Compound & System & Method & Remark & Centre of the Ti d level in the conduction band measured from the top of the valence band [eV] & Lower edge of the resonant Ti d level in the CB with respect to the VBM [eV] & Energy above the valence band edge of the top of the Ti d level in the conduction band [eV] & Electron occupancy of the resonant Ti d level in the CB [%] & Ti character of the Ti d level in the conduction band [%] \\
\hline
In$_2$O$_3$:Ti (Ia-3, [Ti] = 9.5×10²⁰ cm⁻³, 3.12% of In sites) & ordered array of neutral impurities, 6 nearest-neighbor O, pure host's r2SCAN lattice, local symmetry 2, spin-orbit coupling neglected & r2SCAN & not checked against measurements; another form is close in energy, and other methods may prefer it & 3.64 & 3.34 & 4.10 & 0.0 & 68 \\
Ti-doped InGaZnO$_4$ (R3m, 6.25% of Ga sites, 7.7×10²⁰ cm⁻³) & host crystal with unmixed Ga and Zn layers at its undoped r2SCAN lattice constants, regularly spaced neutral dopants, without spin-orbit effects & LAK on r2SCAN geometries & not checked against measurements & 3.62 & 3.39 & 3.99 & 0.0 & 73 \\